When Hf2TaW2N5 [P3m1] is calculated with OFR2, the formation energy is -1.06 eV per atom.
When Cs2SCl6 [Fm-3m, no. 225] is calculated with r²SCAN, the formation energy is -1.21 eV per atom.
We ran SCAN+rVV10 on BaGeF6 [Fm-3m] and found that its formation energy is -3.29 eV per atom.
We ran r2SCAN+rVV10 on SnGeO2 [Pc] and found that its formation energy is -1.34 eV per atom.
We ran SevenNet-0 (machine-learned potential) on ScPtNiCu [Pmmm, no. 47] and found that its formation energy is -0.62 eV per atom.
We ran RPA@PBEsol on MnHfH6 [R-3m, no. 166] (remark: doubtful: it includes the strain energy of another functional's geometry) and found that its formation energy is 0.07 eV per atom.
We ran r²SCAN on Sn2AuI7 [P-1] and found that its formation energy is -0.51 eV per atom.
When La2AuSb [P4/mmm] is calculated with PBEsol, the formation energy is -0.90 eV per atom.
When TiAgAl2 [P-6m2, no. 187] is calculated with PBEsol, the formation energy is -0.24 eV per atom.
We ran SCAN on Na2HgS2 [I4/mmm, no. 139] (remark: doubtful: it includes the strain energy of another functional's geometry) and found that its formation energy is -0.91 eV per atom.
We ran SG4 on V3MoRu2 [P4/mmm, no. 123] and found that its formation energy is -0.24 eV per atom.
We ran PET-OMAD-S (machine-learned potential) on Ca4Au4As3P [Fmm2, no. 42] and found that its formation energy is -0.85 eV per atom.
When Ga7N3Sb4 [R3, no. 146] is calculated with HSE06, the formation energy is -0.02 eV per atom.
When MgZnSe2 [R-3m, no. 166] is calculated with PBEsol, the formation energy is -0.81 eV per atom.
When Cd2ScPd2 [C2/m, no. 12] is calculated with MACE-MPA-0 (machine-learned potential) (remark: doubtful), the formation energy is -0.55 eV per atom.
When Mg2AlB6 [R-3m, no. 166] is calculated with PBEsol, the formation energy is -0.14 eV per atom.
We ran r²SCAN on YZn2SbO6 [R3] and found that its formation energy is -2.19 eV per atom.
When La2RuCuC [P4/mmm, no. 123] is calculated with N12, the formation energy is -0.14 eV per atom.
When Cd3Hg2Zn2Te7 [R3m] is calculated with PBEsol, the formation energy is -0.30 eV per atom.
When HfMo2SiC4 [P3m1] is calculated with SevenNet-l3i5 (machine-learned potential) (remark: doubtful: it relaxed to a cell whose proportions differ from the given one's by over 8%), the formation energy is 0.12 eV per atom.
We ran HSE06 on HfZrTa2Ge2 [I4mm, no. 107] and found that its formation energy is -0.72 eV per atom.
We ran r²SCAN on Ce4Mn4SiGe3 [I4mm, no. 107] and found that its formation energy is -0.31 eV per atom.
We ran HSE06+D3(BJ) on VSn3Se8 [P2/m] (remark: doubtful: it relaxed to a cell whose proportions differ from the given one's by over 8%) and found that its formation energy is -0.51 eV per atom.
When NaTaSe2 [P-6m2, no. 187] is calculated with PBEsol, the formation energy is -0.94 eV per atom.